Calculated properties

Formula  Space group  Method  Result  measured
rock-salt lithium bromide  -  r2SCAN meta-GGA  density 3.51 g cm⁻³; energy above the convex hull of competing phases 7 meV per atom; cohesive energy (E_coh) 3.19 eV per atom  density = 3.46 g/cm³ (rock-salt), cohesive energy = 149 kcal/mol
C1 Sc3 Zn1  Pm-3m  r2SCAN meta-GGA  density 3.89 g cm⁻³; energy above the convex hull of competing phases 9 meV per atom; cohesive energy (E_coh) 4.75 eV per atom; total DOS at the Fermi energy 0.59 per eV per atom  -
zinc-blende beryllium selenide  F-43m  r2SCAN meta-GGA  density 4.25 g cm⁻³; cohesive energy (E_coh) 4.10 eV per atom  density = 4.315 g/cm³ (sphalerite), cohesive energy = 725 kJ/mol (heats of formation)
Ga1 Sr4 Zn3  Pmm2  r2SCAN meta-GGA  density 4.10 g cm⁻³; energy above the convex hull of competing phases 14 meV per atom; cohesive energy (E_coh) 2.07 eV per atom; total DOS at the Fermi energy 0.70 per eV per atom  -
spinel ZnV2S4  -  r2SCAN meta-GGA  density 3.86 g cm⁻³; energy above the convex hull of competing phases 28 meV per atom; cohesive energy (E_coh) 4.37 eV per atom  -
radium iodide  Fm-3m  r2SCAN meta-GGA  density 5.19 g cm⁻³; cohesive energy (E_coh) 3.38 eV per atom  RaI2 (BaI2 type, orthorhombic, Pnma): density = 5.83 g/cm³ (X-ray diffraction)
Cs1 Ni1 O2  C2/m  r2SCAN meta-GGA  density 4.25 g cm⁻³; energy above the convex hull of competing phases 1 meV per atom; cohesive energy (E_coh) 4.08 eV per atom  -
As1 H1 Li1 Y1  P4/nmm  r2SCAN+rVV10  density 4.19 g cm⁻³; energy above the convex hull of competing phases 83 meV per atom; cohesive energy (E_coh) 3.91 eV per atom; total DOS at the Fermi energy 0.02 per eV per atom  -
Li4 O20 Ti9  I41/a  r2SCAN+U  density 3.53 g cm⁻³; energy above the convex hull of competing phases 43 meV per atom  -
Bi2 Mo4 O16 Sr1  C2/c  r2SCAN+rVV10  density 6.09 g cm⁻³; energy above the convex hull of competing phases 2 meV per atom; cohesive energy (E_coh) 5.50 eV per atom  -
CuNbO3F  P-1  r2SCAN meta-GGA  density 5.35 g cm⁻³; energy above the convex hull of competing phases 58 meV per atom; cohesive energy (E_coh) 5.55 eV per atom  -
Bi2 Ti4 W1  I4/mcm  r2SCAN meta-GGA  density 8.93 g cm⁻³; energy above the convex hull of competing phases 73 meV per atom; cohesive energy (E_coh) 4.61 eV per atom; total DOS at the Fermi energy 0.38 per eV per atom  -
wurtzite CoO  P63mc  r2SCAN+U  density 5.21 g cm⁻³; energy above the convex hull of competing phases -72 meV per atom  CoO (rock salt, Fm-3m): density = 6.438 g/cm³ (299 K, X-ray density)
cesium tetrathiomolybdate  Pnma  r2SCAN+rVV10  density 3.55 g cm⁻³; energy above the convex hull of competing phases -72 meV per atom; cohesive energy (E_coh) 4.03 eV per atom  -
Li2HgSnSe4  I-42m  r2SCAN meta-GGA  density 5.13 g cm⁻³; energy above the convex hull of competing phases -15 meV per atom; cohesive energy (E_coh) 2.93 eV per atom  Li2HgSnSe4 (Pmn21): density = 5.219 g/cm³ (single crystal, calculated from X-ray cell)
KLi2FeO3  Cmcm  r2SCAN+U  density 3.09 g cm⁻³; energy above the convex hull of competing phases 66 meV per atom  -
Ni1 Sc1 Si1  Pnma  r2SCAN meta-GGA  density 4.95 g cm⁻³; energy above the convex hull of competing phases -45 meV per atom; cohesive energy (E_coh) 5.36 eV per atom; total DOS at the Fermi energy 0.43 per eV per atom  -
Ni1 Pt2 Ta1  I4/mmm  r2SCAN meta-GGA  density 18.06 g cm⁻³; energy above the convex hull of competing phases 12 meV per atom; cohesive energy (E_coh) 6.68 eV per atom; total DOS at the Fermi energy 0.39 per eV per atom  -
Ba1 F6 Mg2  P4/mmm  r2SCAN meta-GGA  density 3.84 g cm⁻³; energy above the convex hull of competing phases 44 meV per atom; cohesive energy (E_coh) 5.11 eV per atom  -
B5H9  I4mm  r2SCAN meta-GGA  density 0.74 g cm⁻³; energy above the convex hull of competing phases 31 meV per atom; cohesive energy (E_coh) 3.76 eV per atom  density = 0.76 g/cm³ (tetragonal, single crystal)
Ga4 Ge3 O12  P-1  r2SCAN+rVV10  density 6.36 g cm⁻³; energy above the convex hull of competing phases 126 meV per atom; cohesive energy (E_coh) 4.98 eV per atom  -
Ac2C2Te  C2/c  r2SCAN meta-GGA  density 7.58 g cm⁻³; energy above the convex hull of competing phases 13 meV per atom; cohesive energy (E_coh) 5.82 eV per atom; total DOS at the Fermi energy 0.15 per eV per atom  -
Eu3 O1 Pb1  Pm-3m  r2SCAN meta-GGA  density 8.85 g cm⁻³; energy above the convex hull of competing phases -71 meV per atom; cohesive energy (E_coh) 4.14 eV per atom; total DOS at the Fermi energy 0.39 per eV per atom  -
Ge3 Y2  Immm  r2SCAN meta-GGA  density 6.01 g cm⁻³; energy above the convex hull of competing phases 25 meV per atom; total DOS at the Fermi energy 0.33 per eV per atom  -